Simulation summary

Calculations on the reaction Mg-O + H2O → Mg-OH + H-O of one molecule with one Mg-O bond in MgAl2O4 (amorphous) (at one 2.05 Å bond picked as typical, with the attacked Mg bonded to 5 O, and the leaving O to 3 Al and 1 Mg at angles of 96°, 111° and 114° to the bond, in the product) with r2SCAN+rVV10 (remark: a learned potential made the glass; other bonds change too; the attacked bond doesn't fully break) yield a distance between the attacked Mg and the leaving O of 2.18 Å, a distance between the attacked Mg and the O of the molecule of 2.35 Å, a distance between the O of the molecule and the transferred H of 2.07 Å and a distance between the leaving O and the transferred H of 0.98 Å.
Calculations on the reaction Mg-O + H2O → Mg-OH + H-O of one molecule with one Mg-O bond in CaMgSi2O6 (amorphous) (at one 2.1 Å bond picked for a low transition state, with the attacked Mg bonded to 4 O, and the leaving O to 1 Si, 1 Mg and 2 Ca at angles of 92°, 97° and 110° to the bond, in the product) with r2SCAN+rVV10 (remark: a learned potential made the glass; other bonds change too; the molecule falls apart with next to no barrier) yield a distance between the attacked Mg and the leaving O of 3.55 Å, a distance between the attacked Mg and the O of the molecule of 1.97 Å, a distance between the O of the molecule and the transferred H of 1.50 Å and a distance between the leaving O and the transferred H of 1.05 Å.